Relaxed structures from a DFT study of these cases:
- bis(ethylcyclopentadienyl)manganese adsorbed on a full inhibitor layer of (dimethylamino)trimethylsilane (bound by SiMe3(NMe2) + H* → SiC3H9* + C2H7N; 0.7 per nm²) on methylated amorphous SiO2 (a model of SiOCH), with 2.8 Si-CH3 and 1.4 OH per nm²
- the reaction O-H* + Mn(EtCp)2 → O-Mn(EtCp)* + EtCpH (Mn(EtCp)2 = bis(ethylcyclopentadienyl)manganese) at a full inhibitor layer of (dimethylamino)trimethylsilane (bound by SiMe3(NMe2) + H* → SiC3H9* + C2H7N; 0.7 per nm²) on methylated amorphous SiO2 (a model of SiOCH), with 2.8 Si-CH3 and 1.4 OH per nm²
- the reaction O-[C3H9Si]* + Mn(EtCp)2 → O-Mn(EtCp)* + [C3H9Si]EtCp (Mn(EtCp)2 = bis(ethylcyclopentadienyl)manganese) at a full inhibitor layer of (dimethylamino)trimethylsilane (bound by SiMe3(NMe2) + H* → SiC3H9* + C2H7N; 0.7 per nm²) on methylated amorphous SiO2 (a model of SiOCH), with 2.8 Si-CH3 and 1.4 OH per nm²

They can include metastable forms and reference structures, such as a clean host or a free molecule. Learned potentials proposed many of the starting structures, and made any amorphous part.

A slab (C21H46MnO56Si30, net moment 1 μB), relaxed in r2SCAN+rVV10 with the first 34 atoms held:
154
Lattice="12.0481 0 0 -0.1842 12.0409 0 0 0 30" pbc="T T F"
H 6.495 8.504 6
H 1.397 2.37 6.221
H 5.891 4.253 6.189
H 11.44 11.547 6.235
O 0.269 11.591 6.618
O 0.771 2.226 6.933
O 8.161 3.645 7.092
H 10.633 4.226 7.212
Si 6.606 3.958 7.436
Si 6.571 8.685 7.449
Si 0.771 0.764 7.654
O 7.192 10.182 7.744
H 2.94 4.14 7.884
Si 9.444 3.98 8.027
O 5.941 2.668 8.148
O 7.549 7.546 8.092
O 5.076 8.57 8.086
O 2.237 0.405 8.21
O 6.488 5.182 8.481
O 9.145 0.083 8.704
O 11.695 0.874 8.784
O 9.067 5.368 8.81
O 3.884 10.753 8.875
O 9.703 2.679 8.951
Si 7.654 6.183 8.968
Si 7.948 10.878 9.001
Si 3.326 0.06 9.346
Si 10.2 1.178 9.301
Si 4.285 9.267 9.312
O 8.806 9.659 9.647
O 2.968 8.441 9.835
O 6.863 11.426 10.101
O 5.329 9.28 10.562
O 2.308 11.819 10.685
Si 3.024 4.283 9.319
O 3.045 5.88 9.447
O 4.473 1.16 9.662
Si 5.365 2.512 9.661
O 4.382 3.738 9.997
O 1.808 3.547 10.099
Si 2.856 7.014 10.547
O 7.326 6.375 10.552
O 6.539 2.638 10.775
O 10.354 1.098 10.902
O 1.388 6.769 11.194
Si 9.182 9.471 11.211
O 11.749 3.279 11.528
O 10.656 10.003 11.532
Si 1.316 3.287 11.622
O 4.117 7.039 11.581
O 9.006 7.942 11.638
O 9.055 3.197 11.719
Si 7.095 11.491 11.731
Si 10.459 2.382 11.894
Si 4.982 8.392 11.916
O 7.943 0.879 12.021
Si 7.624 2.458 11.963
Si 7.7 7.04 11.98
Si 1.965 0.265 12.121
O 8.155 10.344 12.1
O 1.943 1.897 12.207
O 0.285 11.791 12.336
O 1.782 4.558 12.549
O 6.413 7.928 12.502
Si 1.181 6.077 12.645
Si 11.385 10.599 12.84
O 5.91 11.314 12.833
O 4.032 9.251 12.906
O 8.104 6.08 13.21
O 2.671 11.559 13.244
O 11.733 5.981 13.255
O 10.702 1.882 13.4
O 0.163 9.336 13.429
O 7.137 2.854 13.453
H 4.32 5.437 13.521
H 4.324 2.956 13.592
O 1.922 7.155 13.625
O 10.378 11.295 13.918
H 10.071 8.355 13.984
Si 3.308 10.25 13.964
H 8.456 9.031 14.076
H 5.807 4.853 14.213
C 4.73 4.922 14.394
Si 1.09 8.371 14.353
Si 10.253 0.765 14.478
C 4.128 3.527 14.5
Si 5.861 11.414 14.498
H 3.047 3.572 14.635
C 9.152 8.363 14.569
Si 8.574 6.62 14.719
O 8.68 0.997 14.751
Si 7.363 1.972 14.823
H 4.732 7.822 14.771
O 6.109 0.939 14.914
Si 11.523 6.054 14.902
O 2.236 9.407 14.867
O 4.414 10.833 14.966
O 9.952 5.823 15.174
H 4.546 2.958 15.332
O 0.08 7.557 15.346
H 0.143 3.76 15.43
H 8.083 10.642 15.356
H 2.029 0.555 15.455
H 6.841 9.376 15.473
C 7.032 10.449 15.53
C 4.475 5.776 15.597
C 4.486 7.202 15.618
H 9.389 8.77 15.554
H 1.506 4.884 15.652
O 11.067 1.033 15.826
C 0.43 4.754 15.784
O 7.444 6.35 15.795
H 8.362 3.723 16.156
C 7.496 3.069 16.277
H 11.855 10.215 16.348
C 1.806 0.979 16.437
H 1.941 2.061 16.364
H 6.626 3.713 16.41
H 6.791 10.763 16.552
H 0.223 4.807 16.856
C 4.178 5.344 16.918
C 4.182 7.655 16.918
Si 0.082 0.565 16.997
Mn 6.045 6.482 16.97
H 2.558 0.595 17.132
H 7.637 2.477 17.185
H 4.118 8.684 17.237
H 4.097 4.32 17.251
H 10.623 7.404 17.329
C 11.706 10.781 17.27
H 10.683 10.586 17.604
H 8.851 5.12 17.727
C 4.011 6.5 17.729
H 0.34 10.377 18.021
H 11.76 2.604 18.337
C 10.375 7.476 18.394
C 11.689 1.53 18.527
C 8.478 5.667 18.599
C 8.95 7.095 18.588
C 6.968 5.779 18.673
C 7.893 7.922 18.721
H 10.505 8.529 18.653
H 7.947 9.005 18.738
H 10.668 1.315 18.848
H 3.807 6.496 18.789
C 6.648 7.162 18.833
H 11.262 5.561 18.922
H 0.341 6.917 18.968
H 6.391 4.984 19.132
C 11.362 6.617 19.182
H 0.311 1.294 19.358
H 5.802 7.552 19.385
H 8.864 5.138 19.482
H 11.195 6.709 20.258

A slab (C21H46MnO56Si30, net moment 3 μB), relaxed in r2SCAN+rVV10 with the first 34 atoms held:
154
Lattice="12.0481 0 0 -0.1842 12.0409 0 0 0 30" pbc="T T F"
H 6.495 8.504 6
H 1.397 2.37 6.221
H 5.891 4.253 6.189
H 11.44 11.547 6.235
O 0.269 11.591 6.618
O 0.771 2.226 6.933
O 8.161 3.645 7.092
H 10.633 4.226 7.212
Si 6.606 3.958 7.436
Si 6.571 8.685 7.449
Si 0.771 0.764 7.654
O 7.192 10.182 7.744
H 2.94 4.14 7.884
Si 9.444 3.98 8.027
O 5.941 2.668 8.148
O 7.549 7.546 8.092
O 5.076 8.57 8.086
O 2.237 0.405 8.21
O 6.488 5.182 8.481
O 9.145 0.083 8.704
O 11.695 0.874 8.784
O 9.067 5.368 8.81
O 3.884 10.753 8.875
O 9.703 2.679 8.951
Si 7.654 6.183 8.968
Si 7.948 10.878 9.001
Si 3.326 0.06 9.346
Si 10.2 1.178 9.301
Si 4.285 9.267 9.312
O 8.806 9.659 9.647
O 2.968 8.441 9.835
O 6.863 11.426 10.101
O 5.329 9.28 10.562
O 2.308 11.819 10.685
Si 3.026 4.283 9.318
O 3.053 5.88 9.445
O 4.474 1.159 9.662
Si 5.366 2.51 9.662
O 4.382 3.735 9.999
O 1.806 3.55 10.097
O 7.324 6.377 10.55
Si 2.859 7.012 10.544
O 6.539 2.635 10.777
O 10.353 1.097 10.903
O 1.388 6.764 11.185
Si 9.181 9.471 11.212
O 11.748 3.278 11.529
O 10.654 10.007 11.53
Si 1.315 3.288 11.62
O 4.118 7.039 11.582
O 9.007 7.942 11.639
O 9.054 3.195 11.722
Si 7.094 11.49 11.731
Si 10.458 2.381 11.896
Si 4.983 8.392 11.916
O 7.941 0.877 12.028
Si 7.623 2.457 11.967
Si 7.701 7.039 11.978
Si 1.964 0.265 12.12
O 8.152 10.342 12.101
O 1.942 1.898 12.204
O 0.284 11.793 12.339
O 1.782 4.558 12.546
O 6.414 7.926 12.502
Si 1.18 6.078 12.638
Si 11.381 10.601 12.84
O 5.906 11.313 12.831
O 4.034 9.249 12.909
O 11.733 5.979 13.247
O 8.106 6.071 13.2
O 2.673 11.56 13.243
O 10.702 1.881 13.402
O 0.157 9.338 13.43
O 7.138 2.856 13.457
H 4.242 5.373 13.527
H 4.295 2.887 13.593
O 1.92 7.161 13.614
O 10.37 11.295 13.916
H 10.064 8.344 13.993
Si 3.307 10.251 13.963
H 8.448 9.012 14.087
H 5.74 4.807 14.21
Si 1.086 8.372 14.348
C 4.662 4.859 14.397
Si 10.253 0.765 14.481
C 4.083 3.455 14.499
Si 5.86 11.413 14.496
H 3 3.482 14.625
C 9.145 8.344 14.577
Si 8.578 6.595 14.713
H 4.604 7.754 14.747
O 8.683 1.007 14.764
Si 7.361 1.975 14.829
O 6.111 0.937 14.914
Si 11.528 6.051 14.895
O 2.233 9.408 14.863
O 4.412 10.833 14.966
O 9.958 5.803 15.161
H 4.503 2.893 15.335
O 0.078 7.556 15.34
H 0.163 3.758 15.404
H 8.082 10.636 15.35
H 2.021 0.496 15.491
H 6.839 9.373 15.46
C 7.031 10.444 15.524
H 1.519 4.888 15.636
C 4.408 5.705 15.603
C 4.407 7.141 15.612
H 9.381 8.742 15.566
O 11.073 1.02 15.828
C 0.444 4.749 15.769
O 7.445 6.281 15.776
H 8.312 3.748 16.19
C 7.465 3.066 16.291
H 1.951 2.005 16.396
H 6.571 3.679 16.415
H 11.77 10.189 16.385
C 1.799 0.925 16.471
H 6.789 10.754 16.547
H 0.241 4.786 16.842
C 4.125 5.283 16.92
C 4.109 7.596 16.909
Si 0.063 0.543 17.017
Mn 6.062 6.521 16.951
H 2.54 0.532 17.172
H 7.606 2.467 17.194
H 4.03 8.625 17.223
H 4.071 4.261 17.264
C 11.664 10.763 17.308
H 10.828 6.617 17.453
C 3.996 6.441 17.737
H 10.654 10.581 17.687
H 0.324 10.358 18.034
H 8.644 5.004 18.073
H 10.86 8.181 18.228
H 8.436 9.102 18.198
H 11.775 2.6 18.34
C 10.556 7.142 18.374
C 8.186 8.069 18.41
C 11.67 1.529 18.534
C 9.079 7.068 18.532
C 6.819 7.579 18.574
H 10.637 1.345 18.838
C 8.361 5.771 18.802
C 6.89 6.15 18.772
H 3.807 6.443 18.8
H 6.035 8.211 18.975
H 0.269 1.278 19.377
H 6.201 5.623 19.424
H 0.364 6.602 19.358
C 11.337 6.513 19.528
H 11.105 5.451 19.63
H 8.628 5.367 19.788
H 11.101 6.999 20.476

A slab (C14H36MnO56Si30, net moment 5 μB), relaxed in r2SCAN+rVV10 with the first 34 atoms held:
137
Lattice="12.0481 0 0 -0.1842 12.0409 0 0 0 30" pbc="T T F"
H 6.495 8.504 6
H 1.397 2.37 6.221
H 5.891 4.253 6.189
H 11.44 11.547 6.235
O 0.269 11.591 6.618
O 0.771 2.226 6.933
O 8.161 3.645 7.092
H 10.633 4.226 7.212
Si 6.606 3.958 7.436
Si 6.571 8.685 7.449
Si 0.771 0.764 7.654
O 7.192 10.182 7.744
H 2.94 4.14 7.884
Si 9.444 3.98 8.027
O 5.941 2.668 8.148
O 7.549 7.546 8.092
O 5.076 8.57 8.086
O 2.237 0.405 8.21
O 6.488 5.182 8.481
O 9.145 0.083 8.704
O 11.695 0.874 8.784
O 9.067 5.368 8.81
O 3.884 10.753 8.875
O 9.703 2.679 8.951
Si 7.654 6.183 8.968
Si 7.948 10.878 9.001
Si 3.326 0.06 9.346
Si 10.2 1.178 9.301
Si 4.285 9.267 9.312
O 8.806 9.659 9.647
O 2.968 8.441 9.835
O 6.863 11.426 10.101
O 5.329 9.28 10.562
O 2.308 11.819 10.685
Si 3.033 4.287 9.317
O 3.075 5.883 9.442
O 4.475 1.157 9.661
Si 5.367 2.507 9.662
O 4.385 3.732 10.001
O 1.808 3.562 10.093
Si 2.86 7.011 10.542
O 7.324 6.366 10.553
O 6.541 2.624 10.779
O 10.352 1.101 10.903
O 1.381 6.75 11.163
Si 9.176 9.471 11.211
O 11.745 3.288 11.512
O 10.648 10.006 11.536
Si 1.312 3.295 11.613
O 4.109 7.044 11.592
O 9.005 7.938 11.622
O 9.052 3.199 11.72
Si 7.093 11.495 11.729
Si 10.46 2.39 11.89
Si 4.984 8.392 11.922
O 7.953 0.876 12.035
Si 7.625 2.454 11.968
Si 7.702 7.036 11.977
Si 1.959 0.27 12.117
O 8.14 10.336 12.1
O 1.936 1.903 12.192
O 0.275 11.805 12.326
O 1.774 4.563 12.545
O 6.416 7.923 12.5
Si 1.171 6.083 12.625
Si 11.376 10.616 12.838
O 5.893 11.339 12.818
O 4.048 9.253 12.925
O 8.12 6.087 13.212
O 2.661 11.562 13.243
O 11.735 5.982 13.258
O 10.712 1.9 13.398
O 0.165 9.368 13.44
O 7.139 2.855 13.458
H 4.02 5.179 13.644
O 1.905 7.19 13.577
H 4.144 2.679 13.687
H 10.142 8.335 13.89
O 10.361 11.315 13.906
H 8.545 9.044 14.02
Si 3.313 10.262 13.966
H 5.527 4.616 14.299
Si 1.089 8.388 14.346
Si 10.275 0.785 14.482
C 4.45 4.658 14.503
C 9.243 8.372 14.503
Si 5.862 11.422 14.484
C 3.898 3.242 14.589
H 2.813 3.245 14.694
Si 8.639 6.645 14.696
O 8.712 1.041 14.794
Si 7.378 1.989 14.837
O 6.143 0.935 14.932
Si 11.553 6.057 14.911
H 3.985 7.504 14.859
O 2.246 9.411 14.867
O 4.412 10.863 14.965
O 9.982 5.822 15.179
O 0.098 7.565 15.346
H 6.865 9.344 15.308
H 8.094 10.625 15.267
H 4.317 2.69 15.432
H 0.198 3.769 15.445
C 7.047 10.411 15.448
H 9.52 8.79 15.472
H 2.068 0.4 15.683
H 1.544 4.912 15.679
C 4.205 5.483 15.731
C 4.022 6.888 15.742
O 11.133 1.023 15.809
C 0.468 4.768 15.797
O 7.52 6.435 15.801
H 8.265 3.813 16.203
C 7.441 3.102 16.289
H 11.683 10.13 16.268
H 6.516 3.673 16.383
H 6.823 10.651 16.493
C 1.783 0.786 16.664
H 1.969 1.863 16.657
H 0.247 4.822 16.866
Mn 6.03 6.54 16.861
Si -0.001 0.434 17.051
C 4.24 5.055 17.084
C 3.94 7.339 17.084
H 7.58 2.516 17.2
C 11.522 10.651 17.213
H 2.454 0.335 17.4
H 4.351 4.036 17.428
H 3.762 8.356 17.404
H 10.483 10.474 17.506
C 4.09 6.197 17.926
H 0.116 10.181 17.961
H 11.65 2.421 18.463
C 11.517 1.344 18.587
H 10.462 1.161 18.807
H 4.018 6.187 19.004
H 0.051 1.032 19.457

A slab (C7H28O56Si30), relaxed in r2SCAN+rVV10 with the first 34 atoms held:
121
Lattice="12.0481 0 0 -0.1842 12.0409 0 0 0 27.5" pbc="T T F"
H 6.495 8.504 6
H 1.397 2.37 6.221
H 5.891 4.253 6.189
H 11.44 11.547 6.235
O 0.269 11.591 6.618
O 0.771 2.226 6.933
O 8.161 3.645 7.092
H 10.633 4.226 7.212
Si 6.606 3.958 7.436
Si 6.571 8.685 7.449
Si 0.771 0.764 7.654
O 7.192 10.182 7.743
H 2.94 4.14 7.884
Si 9.444 3.98 8.027
O 5.941 2.668 8.148
O 7.549 7.546 8.092
O 5.076 8.57 8.086
O 2.237 0.405 8.21
O 6.488 5.182 8.481
O 9.145 0.083 8.704
O 11.695 0.874 8.784
O 9.067 5.368 8.81
O 3.884 10.753 8.875
O 9.703 2.679 8.951
Si 7.654 6.183 8.968
Si 7.948 10.878 9
Si 3.326 0.06 9.347
Si 10.2 1.178 9.301
Si 4.285 9.267 9.312
O 8.806 9.659 9.647
O 2.968 8.441 9.835
O 6.863 11.426 10.101
O 5.329 9.28 10.562
O 2.308 11.819 10.685
Si 3.016 4.299 9.331
O 3.014 5.894 9.469
O 4.473 1.164 9.664
Si 5.369 2.515 9.671
O 4.384 3.745 9.991
O 1.802 3.606 10.156
O 7.302 6.467 10.514
Si 2.85 7.024 10.582
O 6.539 2.631 10.811
O 10.325 1.085 10.904
Si 9.203 9.481 11.211
O 1.41 6.789 11.294
O 11.729 3.255 11.548
O 10.683 10.028 11.468
O 4.135 7.033 11.584
Si 1.299 3.317 11.67
O 9.02 7.968 11.72
Si 7.094 11.466 11.715
Si 10.473 2.323 11.938
O 9.047 3.15 11.883
Si 7.673 7.093 11.949
Si 4.97 8.402 11.917
Si 7.58 2.411 12.04
Si 2.006 0.298 12.13
O 7.933 0.847 12.058
O 8.178 10.351 12.096
O 1.974 1.932 12.214
O 0.315 11.841 12.331
O 6.409 7.968 12.517
O 1.679 4.574 12.655
O 5.866 11.268 12.747
Si 1.154 6.123 12.758
Si 11.437 10.606 12.772
O 3.978 9.251 12.866
O 7.994 5.958 13.026
O 0.293 9.36 13.261
O 2.737 11.621 13.259
O 10.777 1.805 13.425
O 11.692 6.135 13.36
O 7.075 2.755 13.543
H 9.217 3.893 13.735
O 1.927 7.169 13.75
O 10.403 11.227 13.871
Si 3.357 10.283 13.953
Si 1.134 8.487 14.336
Si 5.965 11.247 14.414
Si 10.328 0.681 14.506
O 9.187 4.291 14.615
Si 8.497 5.774 14.566
H 7.066 9.114 14.682
H 8.274 10.388 14.748
O 8.774 0.991 14.813
O 6.224 0.727 14.94
Si 7.388 1.854 14.908
Si 11.284 6.512 14.93
O 9.691 6.83 14.942
O 2.266 9.502 14.876
O 4.527 10.719 14.95
C 7.266 10.12 15.052
H 2.301 1.242 15.268
H 1.34 2.722 15.256
H 6.246 5.402 15.442
O 0.044 7.885 15.369
C 7.091 6.034 15.717
H 6.766 7.074 15.657
O 11.171 0.816 15.846
H 11.372 4.224 15.808
C 1.748 1.94 15.901
H 0.845 5.095 16.096
C 11.804 5.183 16.088
H 7.216 10.102 16.143
C 7.275 2.755 16.501
H 2.471 2.409 16.574
H 6.339 3.308 16.584
H 8.109 3.428 16.67
H 1.203 10.843 16.679
H 7.358 5.829 16.754
Si 0.404 1.071 16.857
H 11.489 5.427 17.105
H 7.276 1.993 17.285
C 0.807 11.465 17.484
H 11.388 3.039 17.933
H -0.003 10.916 17.968
H 1.607 11.595 18.217
C 11.82 2.098 18.275
H 11.047 1.553 18.823
H 0.574 2.334 18.978

A slab (C7H28O56Si30), relaxed in r2SCAN+rVV10 with the first 34 atoms held:
121
Lattice="12.0481 0 0 -0.1842 12.0409 0 0 0 27.5" pbc="T T F"
H 6.495 8.504 6
H 1.397 2.37 6.221
H 5.891 4.253 6.189
H 11.44 11.547 6.235
O 0.269 11.591 6.618
O 0.771 2.226 6.933
O 8.161 3.645 7.092
H 10.633 4.226 7.212
Si 6.606 3.958 7.436
Si 6.571 8.685 7.449
Si 0.771 0.764 7.654
O 7.192 10.182 7.743
H 2.94 4.14 7.884
Si 9.444 3.98 8.027
O 5.941 2.668 8.148
O 7.549 7.546 8.092
O 5.076 8.57 8.086
O 2.237 0.405 8.21
O 6.488 5.182 8.481
O 9.145 0.083 8.704
O 11.695 0.874 8.784
O 9.067 5.368 8.81
O 3.884 10.753 8.875
O 9.703 2.679 8.951
Si 7.654 6.183 8.968
Si 7.948 10.878 9
Si 3.326 0.06 9.347
Si 10.2 1.178 9.301
Si 4.285 9.267 9.312
O 8.806 9.659 9.647
O 2.968 8.441 9.835
O 6.863 11.426 10.101
O 5.329 9.28 10.562
O 2.308 11.819 10.685
Si 3.016 4.301 9.332
O 3.014 5.895 9.472
O 4.474 1.164 9.663
Si 5.369 2.515 9.671
O 4.384 3.745 9.99
O 1.802 3.608 10.156
O 7.301 6.468 10.514
Si 2.849 7.025 10.584
O 6.538 2.631 10.814
O 10.326 1.084 10.904
Si 9.203 9.479 11.211
O 1.41 6.792 11.299
O 11.729 3.254 11.548
O 10.686 10.022 11.463
O 4.134 7.036 11.588
Si 1.299 3.318 11.67
O 9.018 7.966 11.72
Si 7.095 11.467 11.715
Si 10.473 2.322 11.937
O 9.049 3.15 11.88
Si 7.67 7.094 11.95
Si 4.969 8.405 11.919
Si 7.583 2.412 12.04
Si 2.004 0.3 12.128
O 7.935 0.847 12.057
O 8.18 10.351 12.095
O 1.974 1.933 12.212
O 0.312 11.843 12.323
O 6.409 7.971 12.518
O 1.679 4.574 12.657
O 5.868 11.27 12.748
Si 1.155 6.123 12.763
Si 11.44 10.605 12.765
O 3.977 9.256 12.866
O 7.984 5.957 13.027
O 0.305 9.363 13.25
O 2.732 11.623 13.261
O 10.776 1.802 13.424
O 11.694 6.133 13.366
O 7.085 2.755 13.547
H 9.227 3.9 13.733
O 1.928 7.17 13.754
O 10.404 11.221 13.864
Si 3.356 10.287 13.954
Si 1.136 8.491 14.334
Si 5.965 11.25 14.415
Si 10.333 0.673 14.503
O 9.193 4.298 14.613
Si 8.495 5.777 14.564
H 7.042 9.109 14.717
H 8.269 10.368 14.72
O 8.78 0.981 14.814
O 6.229 0.73 14.939
Si 7.398 1.851 14.909
Si 11.277 6.524 14.931
O 9.684 6.842 14.93
O 2.267 9.505 14.878
O 4.525 10.728 14.95
C 7.265 10.122 15.054
H 2.245 1.323 15.189
H 1.313 2.819 15.261
H 6.237 5.424 15.442
O 0.038 7.898 15.363
C 7.099 6.026 15.731
H 6.798 7.076 15.716
O 11.186 0.801 15.839
H 11.351 4.247 15.832
C 1.727 2.008 15.864
H 0.82 5.119 16.141
C 11.78 5.208 16.11
H 7.24 10.135 16.146
H 2.484 2.437 16.526
C 7.3 2.752 16.504
H 6.385 3.339 16.582
H 8.157 3.395 16.681
H 1.263 10.913 16.683
Si 0.413 1.118 16.84
H 7.372 5.776 16.757
H 11.443 5.464 17.117
H 7.269 1.989 17.286
C 0.881 11.544 17.487
H 11.288 3.04 17.883
H 0.108 10.983 18.016
C 11.802 2.148 18.243
H 1.705 11.717 18.184
H 11.094 1.571 18.841
H 0.56 2.473 18.905

A slab (C21H46MnO56Si30, net moment 3 μB), relaxed in r2SCAN+rVV10 with the first 34 atoms held:
154
Lattice="12.0481 0 0 -0.1842 12.0409 0 0 0 30" pbc="T T F"
H 6.495 8.504 6
H 1.397 2.37 6.221
H 5.891 4.253 6.189
H 11.44 11.547 6.235
O 0.269 11.591 6.618
O 0.771 2.226 6.933
O 8.161 3.645 7.092
H 10.633 4.226 7.212
Si 6.606 3.958 7.436
Si 6.571 8.685 7.449
Si 0.771 0.764 7.654
O 7.192 10.182 7.744
H 2.94 4.14 7.884
Si 9.444 3.98 8.027
O 5.941 2.668 8.148
O 7.549 7.546 8.092
O 5.076 8.57 8.086
O 2.237 0.405 8.21
O 6.488 5.182 8.481
O 9.145 0.083 8.704
O 11.695 0.874 8.784
O 9.067 5.368 8.81
O 3.884 10.753 8.875
O 9.703 2.679 8.951
Si 7.654 6.183 8.968
Si 7.948 10.878 9.001
Si 3.326 0.06 9.346
Si 10.2 1.178 9.301
Si 4.285 9.267 9.312
O 8.806 9.659 9.647
O 2.968 8.441 9.835
O 6.863 11.426 10.101
O 5.329 9.28 10.562
O 2.308 11.819 10.685
Si 3.013 4.297 9.33
O 3.007 5.892 9.466
O 4.471 1.164 9.661
Si 5.364 2.516 9.667
O 4.382 3.747 9.988
O 1.801 3.593 10.147
O 7.305 6.462 10.516
Si 2.844 7.023 10.577
O 6.531 2.628 10.805
O 10.32 1.088 10.903
Si 9.198 9.487 11.218
O 1.399 6.792 11.282
O 11.723 3.26 11.528
O 10.669 10.039 11.512
O 4.131 7.029 11.581
Si 1.293 3.311 11.661
O 9.018 7.97 11.719
Si 7.09 11.475 11.714
Si 10.457 2.34 11.922
O 9.031 3.167 11.853
Si 7.677 7.09 11.949
Si 4.971 8.394 11.912
Si 7.576 2.419 12.03
Si 1.999 0.292 12.132
O 7.932 0.853 12.06
O 8.16 10.348 12.099
O 1.966 1.927 12.213
O 0.309 11.837 12.339
O 6.408 7.957 12.517
O 1.682 4.573 12.636
Si 1.148 6.117 12.743
O 5.856 11.284 12.742
Si 11.413 10.631 12.82
O 3.988 9.249 12.862
O 8.007 5.96 13.031
O 0.249 9.379 13.34
O 2.728 11.607 13.262
O 10.734 1.849 13.415
O 11.687 6.11 13.351
O 7.058 2.766 13.529
O 1.915 7.171 13.729
H 9.233 3.874 13.784
Si 3.354 10.27 13.948
O 10.392 11.282 13.912
Si 1.127 8.473 14.359
Si 5.959 11.264 14.403
Si 10.33 0.756 14.546
Si 8.49 5.775 14.575
O 9.143 4.278 14.657
H 7.081 9.14 14.685
H 8.277 10.43 14.736
O 8.753 1.031 14.839
O 6.201 0.743 14.937
Si 7.362 1.879 14.902
Si 11.295 6.458 14.93
O 2.289 9.466 14.876
O 4.527 10.717 14.946
O 9.707 6.802 14.959
C 7.273 10.152 15.046
H 6.21 5.494 15.422
O 0.065 7.818 15.391
C 7.082 6.081 15.715
H 6.805 7.137 15.667
O 11.216 0.991 15.829
H 11.422 4.133 15.765
H 1.557 0.185 15.951
H 0.857 5.052 16.101
C 11.813 5.105 16.066
H 7.228 10.142 16.139
H 11.564 10.356 16.183
C 7.178 2.804 16.478
H 6.243 3.366 16.497
H 3.94 1.89 16.585
H 8.004 3.482 16.673
H 7.327 5.851 16.753
H 3.15 10.888 16.904
C 1.208 11.674 16.871
C 0.195 10.651 16.98
H 11.463 5.324 17.079
H 7.127 2.062 17.279
Mn 11.647 0.419 17.518
H 2.547 2.398 17.544
H 5.606 11.728 17.483
C 3.579 2.043 17.606
H 3.338 7.711 17.627
C 2.416 11.215 17.664
H 4.461 9.057 17.77
C 0.673 9.684 17.96
H 9.719 2.56 18.089
H 4.184 2.83 18.063
H 0.424 3.556 18.344
C 3.843 8.362 18.342
H 0.11 8.812 18.271
H 8.83 0.045 18.358
C 1.931 9.973 18.358
C 5.276 11.864 18.516
Si 3.689 0.444 18.57
C 10.228 1.77 18.621
C 9.758 0.43 18.754
H 6.127 0.548 18.992
H 4.502 7.752 18.963
H 5.399 10.914 19.041
C 11.495 1.885 19.242
C 2.812 9.111 19.2
C 0.251 3.146 19.343
C 10.57 11.734 19.418
C 11.843 0.584 19.697
H 2.201 8.387 19.747
H 10.547 10.682 19.652
H 1.236 2.919 19.755
H 10.639 4.475 19.783
H 3.341 9.708 19.951
H 0.709 0.306 20.196
C 11.61 4.206 20.203
H 0.167 5.113 20.262
C 3.288 0.722 20.386
H 2.476 1.429 20.55
H 4.175 1.131 20.879
H 2.847 11.835 20.901
H 11.442 3.839 21.217
